Simulation summary

Ru(0001) B step with a triangular microfacet, Ta at every third edge position and a single Ru adatom at it by r2SCAN+rVV10 (remark: this method missed its lab check on barriers; the program warned about an electronic state; the slab's magnetism may be an artefact; the added element's arrangement is assumed) => hopping activation energy on the upper side of the step, on the terrace 0.598 eV, migration barrier along the step bottom, by hopping 0.706 eV, descent saddle-point energy for the hop mechanism, relative to the upper-edge adsorption site 0.932 eV, additional step-edge barrier for hopping down, taken as descent saddle energy minus terrace saddle energy 0.313 eV, energy barrier for an adatom at the upper step edge to descend by exchange with a step-edge atom 0.604 eV, E$_{ES}$ (exchange), descent saddle relative to terrace saddle -0.015 eV
wet-etch step in which aqueous HF$_2$⁻ breaks the Si-O bond of the SiGe cluster model SiH$_2$(GeH$_3$)-OH, 3 additional explicit water molecules, 1 M etchant, associative mechanism by ωB97M-V/C-PCM//B3LYP-D4 (remark: this method missed its lab check; no saddle was found, so a constrained structure stands in for it) => Gibbs free energy of the first transition state (Si-F bond formation) relative to the separated reactants at 25 °C 55.0 kJ mol⁻¹, G(TS3, Si-O breaking) − ΣG(isolated reactants) at 25 °C 44.4 kJ mol⁻¹
Ge(001)-(2×1) slab with the remaining surface sites passivated by hydrogen, band of the symmetric stretch of H bonded to B and Ge (mixed with the antisymmetric stretch of H bonded to B and Ge; one mode per cell) at the reacting site after the step B2H6(g) → BH3* + BH3(g) (at the two atoms of one dimer (bare Ge and bare Ge)), slab model with a cell area of 2.6 nm² by GGA-PBEsol (remark: not checked against measurements; the product may have lower forms; rough, from few k-points) => sum of the two in-plane components of the infrared intensity per cell 110 km/mol
ligand redistribution NbBr$_5$(g) + SiCl$_4$(g) → NbBr$_4$Cl(g) + SiBrCl$_3$(g) by r2SCAN-D4//ωB97X-D3(BJ) (remark: not checked against measurements) => activation enthalpy at 298 K relative to the separated reactants on the singlet surface 98.9 kJ mol⁻¹